Computed values

Calculations on the (11-20) surface of WSi2P4 in R3m with DFT (r2SCAN) yield an ionization potential of 5.25 eV.
With DFT (r2SCAN), we obtain for Hg2Rh3Sc2 in I4/mmm a density of 10.75 g/cm³, a cohesive energy of 4.21 eV/atom and a states at Fermi level of 0.325 per eV per atom.
Calculations on HfS in P63/mmc with DFT (r2SCAN) yield a density of 10.06 g/cm³, a cohesive energy of 6.04 eV/atom and a states at Fermi level of 0.239 per eV per atom.
With r²SCAN+rVV10, we obtain for the (101) surface of CuMg3AlTe5 in P21 an ionization potential of 5.34 eV.
Calculations on RuSnAu7Sb7F48 in P1 with r²SCAN+rVV10 yield a density of 6.04 g/cm³, an energy above competing phases of 100 meV/atom and a cohesive energy of 3.54 eV/atom.
With DFT (r2SCAN), we obtain for Ni2Pt in P21/m a bulk modulus of 214 GPa.
With DFT (r2SCAN), we obtain for TlLiO in Pnma a density of 7.49 g/cm³, an energy above competing phases of 75 meV/atom and a cohesive energy of 3.41 eV/atom.
Calculations on Al3MgCs4Si4 in P-42m with DFT (r2SCAN) yield a magnetic moment of 0.00 μB/atom.
Calculations on Ba4AsTe2Br in I4/mmm with r²SCANh yield a calculated band gap of 1.53 eV.
Calculations on Al4BaO7 in Pnma with DFT (r2SCAN) yield a density of 3.66 g/cm³, an energy above competing phases of 40 meV/atom and a cohesive energy of 6.31 eV/atom.
With DD-r²SCANH with spin-orbit coupling, we obtain for Rb2Si4O9 in P63/m a calculated band gap of 8.94 eV.
Calculations on UInCuS3 in Cmcm with hybrid DFT (HSE06) yield a calculated band gap of 1.45 eV.